Calculated properties

When the reaction O-SiH2(NHtBu)* + NH2 → O-SiH(NHtBu)* + NH3 (hydrogen abstraction by a radical; following O-H* + SiH2(NHtBu)2 → O-SiH2(NHtBu)* + tBuNH2; the grafted Si is bonded to one O of the surface) on α-cristobalite SiO2(101) with a single-silanol surface concentration of 4.9 × 10¹⁴ cm⁻² (1.63 nm² cell) is calculated with transition-state theory on r2SCAN+rVV10 (remark: not checked against measurements; depends by tenths of an eV on whether the radical is hydrogen-bonded; depends on whether the radical takes a hydrogen bond), the log10 of the rate constant of crossing the barrier in s⁻¹ (from the adsorbed state, 300 °C) is 10.0 and the log10 of the rate constant of crossing the barrier in s⁻¹ (from the adsorbed state, 400 °C) is 10.5.